DFT results

H interstitial near the SiO₂/4H-SiC(11̄00) interface, 1.8 Å into the 4H-SiC from interface 2, bonded to 1 Si at charge +1, bonded to 1 Si at charge -1 | hybrid DFT (HSE06) (remark: one site in one model; involves a charge that breaks a bond of the interface's own; the defect moves or rebonds away from this site) | net spin moment (charge state 0) 1 μB | length of the H atom's shortest bond, to Si (charge state 0) 1.440 Å | intrinsic atomic orbital (IAO) charge of the H atom (charge state 0) -0.14 e | largest Hirshfeld spin of one atom, on C (charge state 0) 0.56 μB
hydroxylated α-Al₂O₃(0001) termination with 15.3 μ-OH/nm², Cu atom (in C8H17Cu2N2; bonded to N and Cu, and to O of the surface; one of 2 alike) of the adsorbed product of the step O-H* + [Cu(iPr-amd)]2 → O-Cu2(iPr-amd)* + HiPr-amd (iPr-amd = N,N'-diisopropylacetamidinato), surface concentration Γ = 0.73 nm⁻² | r²SCAN ΔSCF on r²SCAN+rVV10 geometries (remark: not checked against measurements; the product may have lower forms; less sure for a transition metal in a compound) | core-level Cu 2p3/2 binding-energy shift (relative to Cu bonded to 2 N in gaseous [Cu(iPr-amd)]2) -0.86 eV | initial-state part of the Cu 2p3/2 shift (relative to Cu bonded to 2 N in gaseous [Cu(iPr-amd)]2) -0.29 eV | final-state (screening) part of the Cu 2p3/2 shift (relative to Cu bonded to 2 N in gaseous [Cu(iPr-amd)]2) -0.57 eV
adsorbate-free rutile-type TiO₂(110), ligand transfer O* + Hacnac → O-H* + acnac* (acnac = 4-iminopent-2-en-2-olate), which hands acnac to a top Ti atom (originally bonded to 5 O), 1.15 nm^2 surface supercell | r²SCAN+rVV10 (remark: sensitive to the slab's thickness) | length of the new O-Ti bond in the product 1.93 Å | length of the new H-O bond in the product 0.97 Å
aminated monoclinic HfO2(001), with 3.8 bridging NH2 and 3.8 bridging OH per nm², W atom (in F5W; bonded to 5 F, and to N and O of the surface) of reacted WF6 (split into F5H2NW (with NH2 from the slab, on Hf and O) and F (on Hf)), coverage 0.95 per nm² | r²SCAN on r²SCAN+rVV10 geometries (remark: the surface is metastable, as it has a lower form; other products may be lower; less sure, as electrons probably drifted into a level that the hole pulls down) | Bader charge of W (with the core hole, counting its charge) 3.00 e | adsorbate's gain of Bader electrons with the core hole (which overstates the charge transfer) 0.75
the reaction dmap* → CH3N(CH3)CH2C(CH3)O* + H* on Ni-terminated δ-Ni2Si(100) (axes b < a < c) precovered with 15.3 Si per nm², 1.05 nm² cell, dmap: 1-dimethylamino-2-propoxide | harmonic transition-state theory on rev-vdW-DF2 (remark: this method missed its lab check on clean surfaces' barriers; a structure isn't fully relaxed) | log10 of the forward rate constant in s⁻¹ (200 °C) -6.2 | log10 of the forward rate constant in s⁻¹ (300 °C) -2.8 | log10 of the forward rate constant in s⁻¹ (400 °C) -0.3
reaction RhCp(CO)* → Rh(CO)* + (Cp)* on Rh(111) | harmonic transition-state theory on RPBE//rev-vdW-DF2 (remark: an adsorbate's ring lies on the surface, and has nearly left its metal; DFT didn't follow the whole path) | log10 of the forward rate constant in s⁻¹ (200 °C) 9.3 | log10 of the forward rate constant in s⁻¹ (300 °C) 10.0 | log10 of the forward rate constant in s⁻¹ (400 °C) 10.5
α-cristobalite SiO₂(101) surface with 4.9 single silanol groups/nm², reaction O-H* + Pd(acac)2 → O-Pd(acac)* + Hacac (first ligand exchange), slab area 1.63 nm² per cell | RPBE//r²SCAN+rVV10 (remark: not checked against measurements) | adsorption energy before reaction (negative if bound) 0.16 eV | reaction energy (from the separated reactants to the separated products) 1.55 eV | reaction energy (from the separated reactants to the separated products, at the best site found) 1.01 eV | reaction energy (from the separated reactants to the adsorbed products, before desorption) 1.00 eV | desorption energy of the gaseous product 0.55 eV
interstitial H near the interface of amorphous Al2O3 on amorphous SiO2, 1.5 Å into the amorphous Al2O3 from interface 1, bonded to 1 O at charge +1, bonded to 2 Al at charge -1 | hybrid DFT (HSE06) (remark: one site in one model; the H stays a proton, with its electrons on the stack's own atoms; this method missed its lab check) | isotropic Al-27 hyperfine coupling of the atom with the most spin (charge state 0) 1107.0 MHz
Mo(110) with O occupying threefold hollows at half-monolayer coverage, (2×1), band of the symmetric Mo-S stretch of SH bonded to three Mo (one mode per cell) at the reacting site after the step H2S → SH* + H* (H2S dissociates at a bond to H), supercell cross-section 1.1 nm² | r²SCAN+rVV10 (remark: such values missed their lab check in r2SCAN+rVV10; the product may have lower forms) | harmonic wavenumber 303 cm-1 | harmonic wavenumber with D in place of H 299 cm-1
RuSi [Pm3̄m], He interstitial, lowest-energy site, He coordinated by 1 Si and 1 Ru, relative to He gas | r²SCAN+rVV10 on rescaled r²SCAN geometries (remark: not checked against measurements) | solution energy (without zero-point energy) 6.13 eV | solution energy (with zero-point energy from r2SCAN) 6.26 eV
reaction Al(EtCp)(CH3)* → Al(EtCp)* + CH3* on Al-terminated NiAl(100) | RPBE//rev-vdW-DF2 (remark: this method puts whole depositions too far uphill; an adsorbate's ring lies on the surface, and has nearly left its metal) | reaction energy (each species adsorbed separately) -0.24 eV
GaN [P63mc], interstitial Cu at the threading screw (c-type) dislocation, Burgers vector [0001], line along [0001], lowest core structure found, one defect per 10.4 Å of line | DFT (r2SCAN) (remark: this method missed its lab check in Si) | binding energy to the dislocation (positive if they attract, Fermi level 1.02 eV above the valence band) 3.39 eV | binding energy to the dislocation (positive if they attract, Fermi level 2.25 eV above the valence band) 4.40 eV